Relaxed structures from a DFT study of Mg on Al's site at the P core of the 30° Shockley partial in AlP (F-43m)

They can include metastable forms and reference structures, such as a clean host or a free molecule. Learned potentials proposed many of the starting structures, and made any amorphous part.

The defect in the dipole's cell (Al287MgP288, charge -1), relaxed in r2SCAN:
576
Lattice="20.7067 -18.9869 0.9243 19.6401 18.9869 -0.847 0 0 15.4947" pbc="T T T"
P 12.064 9.081 -0.363
Al 27.742 9.87 -0.306
P 16.602 5.921 -0.199
P 23.322 5.913 -0.172
Al 18.84 6.702 -0.168
Al 25.551 6.699 -0.226
P 18.816 9.073 -0.183
P 25.52 9.068 -0.229
Al 14.316 9.862 -0.246
Al 21.052 9.857 -0.178
P 14.345 12.24 -0.224
Al 16.594 13.027 -0.15
Al 23.285 13.015 -0.174
P 21.164 2.753 -0.089
Al 23.391 3.544 -0.115
P 21.054 12.228 -0.144
P 16.659 15.4 -0.064
P 23.304 15.384 -0.101
Al 14.69 0.401 0.043
Al 21.281 0.385 0.029
Al 18.909 16.205 -0.043
P 12.538 -0.47 0.132
Al 25.949 -2.758 0.216
Al 12.562 -2.832 0.272
P 30.561 -3.468 0.359
Al 10.36 -6.077 0.451
Al 30.541 -5.864 0.455
P 10.396 -3.755 0.458
P 8.101 -6.763 0.571
Al 5.878 -2.8 0.679
Al 32.832 -2.721 0.791
P 5.915 -0.427 0.799
Al 3.766 0.43 0.913
P 39.807 -0.406 1.023
Al 37.588 0.394 1.086
P 4.047 2.787 1.133
P 33.004 -0.365 1.176
Al 6.323 3.547 1.211
P 6.42 5.929 1.312
Al 33.314 3.614 1.414
P 11.066 2.687 1.542
P 33.352 5.977 1.454
Al 8.688 6.713 1.508
P 9.24 -0.582 1.622
P 31.087 2.921 1.57
Al 28.885 6.759 1.598
P 28.87 9.118 1.615
Al 10.94 9.904 1.552
Al 13.252 3.533 1.707
P 13.212 5.916 1.651
P 26.674 5.925 1.705
Al 15.454 6.7 1.725
P 15.45 9.077 1.701
Al 24.403 9.855 1.716
P 24.397 12.224 1.747
P 29.005 -0.417 1.849
P 17.801 2.759 1.827
P 24.513 2.757 1.826
Al 20.033 3.544 1.837
Al 26.734 3.552 1.759
P 19.967 5.914 1.776
Al 22.2 6.7 1.765
P 22.171 9.07 1.755
Al 17.692 9.862 1.752
P 17.71 12.236 1.788
Al 19.949 13.027 1.803
Al 24.647 0.388 1.935
P 20.002 15.4 1.887
Al 22.239 16.206 1.864
P 15.722 -0.4 2.034
P 22.424 -0.407 1.968
Al 11.358 0.401 1.97
Al 17.941 0.394 1.984
P 18.088 -16.217 2.125
Al 20.32 -15.418 2.085
P 20.329 -3.561 2.105
Al 15.85 -2.767 2.135
Al 22.564 -2.774 2.107
P 20.391 -13.045 2.163
Al 22.635 -12.258 2.17
Al 15.94 -12.239 2.223
P 15.944 -9.871 2.249
P 22.657 -9.882 2.199
Al 18.176 -9.087 2.204
Al 24.904 -9.097 2.242
P 18.153 -6.717 2.189
P 24.893 -6.722 2.214
Al 20.388 -5.93 2.171
P 13.637 -3.579 2.235
P 27.095 -3.554 2.191
Al 29.337 -2.731 2.228
Al 31.064 0.645 2.17
Al 13.677 -5.947 2.271
Al 27.138 -5.924 2.282
Al 9.223 -2.884 2.306
P 29.4 -9.882 2.364
Al 11.469 -9.109 2.378
P 11.455 -6.749 2.411
P 31.669 -6.689 2.422
Al 6.983 -5.977 2.519
Al 33.929 -5.935 2.627
P 6.997 -3.615 2.57
Al 7.194 0.404 2.616
P 33.983 -3.561 2.712
Al 36.252 -2.781 2.804
P 2.748 -0.406 2.867
Al 0.537 0.403 2.922
P 36.465 -0.413 3.001
Al 34.244 0.365 3.1
P 7.418 2.689 3.097
P 34.39 2.757 3.317
P 9.817 5.96 3.449
Al 32.24 6.745 3.411
Mg 9.804 3.445 3.536
Al 30.032 3.68 3.542
P 29.993 6.03 3.529
P 12.08 9.105 3.509
Al 12.044 6.715 3.557
Al 25.555 6.711 3.645
P 25.526 9.08 3.643
Al 14.322 9.881 3.626
Al 27.752 9.884 3.565
P 14.404 2.755 3.699
P 27.855 2.759 3.687
Al 16.647 3.539 3.744
P 16.594 5.912 3.675
P 23.326 5.918 3.7
Al 18.834 6.698 3.706
P 18.817 9.071 3.691
Al 21.054 9.86 3.696
P 21.066 12.234 3.729
P 14.344 12.257 3.652
Al 16.591 13.034 3.726
Al 23.301 13.027 3.7
Al 27.963 0.371 3.82
P 21.166 2.756 3.781
Al 23.39 3.547 3.755
P 16.646 15.405 3.818
P 23.356 15.403 3.773
Al 18.893 16.205 3.834
P 19.087 -0.405 3.914
P 25.74 -0.405 3.902
Al 14.529 0.397 3.936
Al 21.303 0.388 3.894
P 21.424 -16.211 4.017
Al 23.674 -15.418 4.023
Al 19.203 -2.771 4.033
P 12.276 -0.411 4.049
Al 16.972 -15.425 4.076
P 17.04 -13.047 4.146
P 23.753 -13.043 4.109
Al 19.274 -12.254 4.108
P 19.291 -9.88 4.138
Al 21.531 -9.093 4.133
P 21.514 -6.72 4.115
Al 17.034 -5.933 4.128
Al 23.757 -5.935 4.138
P 16.98 -3.565 4.067
P 23.7 -3.565 4.064
Al 25.94 -2.765 4.097
Al 26.01 -12.261 4.168
P 26.037 -9.879 4.19
Al 14.829 -9.094 4.198
P 14.809 -6.729 4.191
P 28.297 -6.691 4.242
P 30.574 -3.457 4.229
Al 12.492 -2.768 4.152
P 12.603 -9.886 4.283
Al 28.289 -9.082 4.292
Al 10.307 -5.915 4.331
Al 30.546 -5.858 4.328
P 10.257 -3.511 4.343
P 8.095 -6.738 4.444
Al 5.957 -2.795 4.556
P 6.219 -0.428 4.649
Al 32.867 -2.748 4.654
Al 3.961 0.395 4.77
Al 31.125 0.645 4.763
P 39.747 -0.407 4.909
Al 37.532 0.397 4.976
P 4.092 2.764 5.032
Al 6.362 3.527 5.047
P 33.193 -0.426 5.069
P 6.433 5.913 5.177
Al 33.336 3.62 5.28
P 33.36 5.982 5.331
Al 8.695 6.712 5.341
Al 10.94 9.905 5.42
P 31.128 2.902 5.455
P 13.201 5.896 5.517
Al 28.879 6.767 5.479
P 28.867 9.124 5.49
P 11.069 2.631 5.61
Al 13.263 3.508 5.637
Al 26.724 3.555 5.61
P 19.968 5.914 5.648
P 26.67 5.929 5.574
Al 15.445 6.692 5.596
Al 22.201 6.698 5.637
P 15.447 9.071 5.571
P 22.171 9.068 5.628
Al 17.69 9.858 5.625
Al 24.402 9.851 5.59
P 24.393 12.218 5.626
P 17.805 2.76 5.696
P 24.505 2.758 5.696
Al 20.037 3.544 5.707
P 17.711 12.233 5.657
Al 19.951 13.027 5.673
Al 22.244 16.209 5.723
P 15.738 -0.406 5.843
P 29.183 -0.354 5.753
Al 17.952 0.394 5.826
Al 24.618 0.388 5.82
P 20.007 15.4 5.75
P 22.403 -0.41 5.851
P 18.074 -16.216 6
Al 20.31 -15.416 5.962
P 20.387 -13.043 6.038
Al 22.631 -12.251 6.044
Al 20.386 -5.931 6.047
P 20.325 -3.562 5.984
Al 15.85 -2.772 5.991
Al 22.559 -2.775 5.983
Al 15.945 -12.235 6.097
P 15.945 -9.868 6.129
P 22.658 -9.876 6.072
Al 18.177 -9.085 6.08
Al 24.907 -9.09 6.116
P 18.152 -6.716 6.068
P 24.901 -6.713 6.088
Al 13.68 -5.95 6.126
P 13.636 -3.584 6.064
P 27.119 -3.533 6.062
Al 29.366 -2.695 6.1
Al 11.279 0.363 6.109
Al 11.469 -9.113 6.218
P 11.457 -6.754 6.214
Al 27.148 -5.91 6.156
P 29.401 -9.883 6.262
P 31.666 -6.689 6.298
Al 6.98 -5.992 6.406
Al 9.2 -2.891 6.411
Al 33.925 -5.933 6.51
P 6.98 -3.635 6.486
P 33.972 -3.559 6.61
Al 36.239 -2.774 6.689
P 2.768 -0.401 6.672
Al 7.132 0.423 6.709
Al 0.552 0.403 6.752
P 36.426 -0.404 6.914
Al 34.206 0.415 7.036
P 7.515 2.758 7.017
P 9.218 -0.588 7.093
P 34.394 2.787 7.202
P 9.81 5.865 7.327
Al 32.233 6.756 7.283
Al 9.835 3.464 7.381
Al 30.008 3.634 7.391
P 29.998 5.998 7.393
Al 12.058 6.687 7.427
P 12.064 9.08 7.38
Al 27.743 9.868 7.442
P 16.602 5.923 7.547
Al 25.551 6.699 7.521
P 25.52 9.068 7.518
Al 14.316 9.862 7.497
P 14.345 12.24 7.523
Al 27.987 0.417 7.638
P 14.463 2.755 7.591
P 27.824 2.782 7.55
Al 23.391 3.544 7.631
Al 16.685 3.555 7.626
P 23.322 5.913 7.575
Al 18.841 6.704 7.579
P 18.817 9.074 7.565
Al 21.054 9.859 7.569
P 21.056 12.23 7.604
Al 16.594 13.027 7.597
Al 23.288 13.018 7.574
P 23.311 15.389 7.648
P 25.767 -0.396 7.749
P 21.163 2.754 7.657
P 16.659 15.4 7.684
Al 18.909 16.205 7.705
P 19.054 -0.402 7.794
Al 14.704 0.4 7.799
Al 21.28 0.385 7.775
P 21.426 -16.211 7.887
Al 23.674 -15.416 7.89
P 16.962 -3.559 7.942
P 23.708 -3.56 7.935
Al 19.19 -2.769 7.908
P 12.553 -0.472 7.913
Al 16.979 -15.419 7.957
P 17.043 -13.043 8.021
P 23.754 -13.043 7.975
Al 19.276 -12.252 7.984
Al 26.014 -12.271 8.029
P 19.294 -9.878 8.011
Al 21.533 -9.091 8.007
P 21.518 -6.718 7.988
Al 17.023 -5.929 8.002
Al 23.76 -5.931 8.01
Al 12.566 -2.835 8.034
Al 25.949 -2.758 7.964
P 26.035 -9.887 8.062
Al 14.817 -9.087 8.072
P 14.792 -6.718 8.067
P 28.292 -6.692 8.12
P 30.561 -3.469 8.108
P 12.583 -9.862 8.157
Al 28.282 -9.079 8.17
Al 10.362 -6.081 8.198
Al 30.541 -5.864 8.205
P 10.399 -3.759 8.206
P 8.102 -6.765 8.32
Al 5.887 -2.791 8.429
Al 32.831 -2.721 8.539
P 5.938 -0.409 8.558
Al 3.78 0.429 8.665
P 39.806 -0.407 8.772
Al 37.587 0.394 8.835
P 33.002 -0.365 8.923
P 4.089 2.784 8.9
Al 6.374 3.549 8.95
P 6.421 5.923 9.063
Al 33.312 3.614 9.161
P 33.351 5.977 9.201
Al 8.687 6.681 9.234
P 31.085 2.921 9.317
Al 28.885 6.758 9.345
Al 10.941 9.895 9.296
P 9.257 -0.597 9.368
P 11.036 2.711 9.385
P 13.214 5.915 9.393
P 15.447 9.076 9.448
P 28.871 9.117 9.363
Al 13.275 3.541 9.478
Al 26.734 3.552 9.506
P 19.968 5.915 9.523
P 26.674 5.925 9.452
Al 15.461 6.701 9.471
Al 22.202 6.701 9.512
P 22.172 9.071 9.503
Al 17.691 9.862 9.5
Al 24.404 9.855 9.463
P 17.709 12.235 9.535
P 24.398 12.224 9.495
P 29.004 -0.417 9.597
P 17.812 2.758 9.582
P 24.514 2.758 9.572
Al 20.042 3.546 9.587
Al 19.949 13.027 9.551
P 20.003 15.4 9.634
Al 22.24 16.206 9.611
P 22.424 -0.407 9.714
Al 11.363 0.383 9.747
Al 17.95 0.393 9.735
Al 24.647 0.389 9.682
Al 20.318 -15.417 9.837
P 15.732 -0.403 9.788
P 18.086 -16.217 9.875
P 20.391 -13.044 9.911
Al 22.634 -12.255 9.917
P 22.655 -9.881 9.947
Al 18.175 -9.086 9.95
P 18.153 -6.717 9.935
Al 20.388 -5.93 9.917
P 20.329 -3.561 9.85
P 27.094 -3.552 9.94
Al 15.855 -2.771 9.886
Al 22.564 -2.773 9.853
Al 31.063 0.646 9.917
Al 15.939 -12.239 9.969
P 15.943 -9.871 9.995
Al 24.901 -9.097 9.987
P 24.892 -6.722 9.962
Al 13.68 -5.951 10.022
Al 27.136 -5.922 10.033
P 13.641 -3.583 9.991
Al 29.336 -2.731 9.976
P 29.407 -9.91 10.125
Al 11.47 -9.111 10.125
Al 9.228 -2.899 10.057
P 11.457 -6.75 10.159
P 31.667 -6.698 10.171
Al 6.984 -5.979 10.266
P 7 -3.615 10.318
Al 33.927 -5.939 10.374
Al 7.244 0.398 10.371
P 33.981 -3.565 10.459
Al 36.25 -2.783 10.551
P 2.749 -0.406 10.612
P 36.462 -0.415 10.748
Al 0.537 0.403 10.669
Al 34.242 0.364 10.847
P 7.542 2.721 10.883
P 34.386 2.756 11.064
Al 9.829 3.46 11.241
P 9.816 5.858 11.208
Al 32.239 6.744 11.159
Al 30.032 3.679 11.289
P 29.993 6.029 11.277
Al 12.062 6.686 11.31
P 12.064 9.077 11.257
Al 27.753 9.883 11.312
P 27.854 2.759 11.434
P 16.595 5.912 11.423
P 23.328 5.918 11.447
Al 25.556 6.711 11.392
P 18.817 9.072 11.438
P 25.527 9.081 11.39
Al 14.314 9.865 11.374
Al 21.055 9.861 11.443
P 14.336 12.244 11.399
Al 23.302 13.029 11.447
P 14.412 2.751 11.454
P 21.173 2.755 11.529
Al 16.659 3.54 11.496
Al 23.395 3.548 11.503
Al 18.837 6.699 11.454
P 21.067 12.236 11.477
Al 16.586 13.027 11.473
P 23.358 15.406 11.519
P 25.739 -0.403 11.65
Al 21.308 0.388 11.642
Al 27.962 0.372 11.568
P 16.642 15.4 11.564
Al 18.889 16.202 11.58
P 19.093 -0.407 11.663
Al 14.539 0.391 11.688
P 21.431 -16.21 11.764
Al 16.967 -15.425 11.822
Al 23.682 -15.415 11.769
P 16.985 -3.568 11.816
P 23.699 -3.564 11.811
Al 19.207 -2.774 11.781
Al 25.938 -2.762 11.844
P 12.28 -0.411 11.813
P 17.038 -13.047 11.892
P 23.752 -13.041 11.856
Al 19.271 -12.252 11.854
Al 26.007 -12.26 11.917
P 19.288 -9.878 11.884
P 26.034 -9.879 11.936
Al 14.83 -9.098 11.945
Al 21.528 -9.09 11.879
P 14.812 -6.735 11.939
P 21.512 -6.718 11.862
Al 17.036 -5.936 11.876
Al 23.754 -5.934 11.885
Al 12.495 -2.775 11.907
P 12.603 -9.887 12.032
Al 28.288 -9.09 12.039
P 28.297 -6.698 11.989
P 30.573 -3.461 11.976
Al 10.309 -5.918 12.08
Al 30.545 -5.863 12.076
P 10.259 -3.513 12.095
P 8.097 -6.738 12.191
Al 5.96 -2.788 12.299
Al 32.866 -2.751 12.402
P 6.225 -0.414 12.388
Al 3.96 0.396 12.513
Al 31.125 0.645 12.51
P 39.743 -0.409 12.652
Al 37.529 0.396 12.721
P 33.192 -0.428 12.816
P 4.115 2.766 12.766
Al 6.386 3.539 12.825
P 6.428 5.918 12.929
Al 33.335 3.62 13.027
P 33.36 5.981 13.079
Al 8.688 6.683 13.118
P 31.127 2.902 13.203
Al 28.88 6.767 13.227
P 28.868 9.123 13.238
Al 10.94 9.897 13.172
P 10.98 2.687 13.252
P 13.201 5.897 13.275
P 26.67 5.929 13.322
Al 15.451 6.691 13.347
P 15.444 9.068 13.32
Al 24.403 9.851 13.337
P 17.814 2.757 13.442
P 24.506 2.759 13.445
Al 13.243 3.516 13.362
Al 26.726 3.555 13.358
P 19.97 5.914 13.396
Al 22.203 6.699 13.384
P 22.171 9.068 13.376
Al 17.689 9.857 13.372
P 17.709 12.231 13.404
P 24.393 12.219 13.373
Al 19.949 13.025 13.42
P 29.182 -0.354 13.5
Al 20.044 3.544 13.455
P 20.005 15.399 13.496
Al 22.241 16.209 13.468
P 15.743 -0.41 13.593
P 22.405 -0.41 13.6
Al 17.957 0.391 13.574
Al 24.62 0.389 13.568
P 18.07 -16.216 13.744
Al 20.304 -15.415 13.702
P 20.327 -3.563 13.733
Al 15.854 -2.776 13.739
Al 22.56 -2.775 13.732
P 20.385 -13.041 13.783
Al 15.945 -12.236 13.845
Al 22.628 -12.246 13.79
P 22.655 -9.872 13.818
Al 18.176 -9.086 13.828
P 18.153 -6.716 13.817
P 24.9 -6.711 13.833
Al 20.387 -5.931 13.796
P 13.642 -3.593 13.81
P 27.118 -3.532 13.807
Al 29.366 -2.696 13.847
Al 11.239 0.384 13.836
P 15.945 -9.869 13.877
Al 24.903 -9.088 13.862
Al 13.683 -5.957 13.873
Al 27.146 -5.908 13.899
P 29.408 -9.91 13.997
Al 11.469 -9.115 13.967
P 11.458 -6.755 13.964
P 31.665 -6.696 14.045
Al 6.979 -5.99 14.151
P 6.979 -3.632 14.229
Al 9.199 -2.886 14.16
Al 33.924 -5.937 14.258
P 33.971 -3.563 14.356
Al 36.238 -2.776 14.436
P 2.763 -0.4 14.412
Al 0.547 0.403 14.494
Al 7.117 0.425 14.463
P 36.426 -0.405 14.661
P 9.204 -0.581 14.841
Al 34.206 0.414 14.782
P 7.5 2.757 14.783
P 34.394 2.786 14.949
Al 32.234 6.755 15.031
Al 9.818 3.468 15.135
Al 30.009 3.634 15.139
P 9.805 5.869 15.089
P 29.999 5.997 15.141
Al 12.054 6.688 15.191
P 14.451 2.756 15.312
P 27.825 2.782 15.299
Al 27.987 0.417 15.385
Al 16.676 3.552 15.358
P 19.054 -0.402 15.543
P 25.768 -0.396 15.497
P 21.419 -16.211 15.62
Al 23.664 -15.412 15.619
Al 16.979 -15.419 15.704
P 23.751 -13.039 15.717
Al 19.276 -12.252 15.731
P 21.519 -6.718 15.737
P 16.963 -3.559 15.691
P 23.708 -3.56 15.683
Al 19.191 -2.769 15.656
P 17.043 -13.043 15.769
Al 26.009 -12.264 15.789
P 19.295 -9.878 15.759
P 26.033 -9.881 15.805
Al 14.818 -9.089 15.82
Al 21.533 -9.091 15.756
P 14.793 -6.72 15.816
Al 17.023 -5.929 15.751
Al 23.76 -5.931 15.758
P 12.584 -9.863 15.906
Al 28.282 -9.079 15.906
P 28.292 -6.691 15.857
